DFT results

With B2GP-PLYP-D3(BJ)//ωB97X-D3(BJ), we obtain for the gas-phase dissociative ionization e⁻ + CrO2F → CrO2 + F⁺ + 2 e⁻ (remark: not checked against measurements; the double hybrid and the other functionals disagree; spin-contaminated) a thermodynamic threshold energy at 0 K of 20.70 eV. With r2SCAN+rVV10//rev-vdW-DF2, we obtain for an adsorbate layer of C₂H₅ on Al₃Ta(110) with Al termination (periodic surface cell of 1.4 square nanometres) (remark: not checked against measurements; the surface itself rearranges; at best metastable in rev-vdW-DF2; may be far too high, as forms that rebuild the surface were set aside) an average formation energy per adsorbate with respect to CH₄ and H₂ gases, 9.3 adsorbates/nm² of 2.01 eV. Calculations on F atom transfer from adsorbed SiFI to the Si-terminated NbSi₂(101̄2) surface, leaving SiI* with harmonic transition-state theory on RPBE//rev-vdW-DF2 (remark: the surface itself rearranges) yield a log10 kf(200 °C) in s⁻¹ of 7.6, a log10 kf(300 °C) in s⁻¹ of 8.4 and a log10 kf(400 °C) in s⁻¹ of 9.0. With a collision-limit estimate on r2SCAN-D4//PBE0-D3(BJ), we obtain for the gas-phase reaction GeH2(AsH3) → GeH2 + AsH3 (remark: not checked against measurements) a log10 of an upper bound on the high-pressure rate constant in s⁻¹ at 200 °C of 7.4, a log10 of an upper bound on the high-pressure rate constant in s⁻¹ at 300 °C of 8.9 and a log10 of an upper bound on the high-pressure rate constant in s⁻¹ at 400 °C of 10.0.